Computed values

At the vdW-DF-cx level, MgIrZn₂ [P4/mmm, No. 123] shows a density of states within about 0.2 eV of the Fermi level of 0.405 states/eV per atom and a mean Fermi velocity of 6.763 10⁵ m/s.